Computed values

Calculations on interstitial O near the interface of SiO2 with the polar 4H-SiC faces, (0001) and (000-1) (SiO2/4H-SiC(000-1) C-face interface 2, 0.6 Å into the amorphous SiO2, neighbours 2 Si at q = 0 and 2 Si at q = -2) with r²SCAN (remark: one site in one model; a metastable level in HSE06; includes a wider rearrangement of the stack; its rebonding leaves an atom further out short of a bond; the defect moves or rebonds away from this site; the same calculation in HSE06 missed its lab check) yield a transition level above valence band of 4H-SiC (0/-1) of 2.40 eV.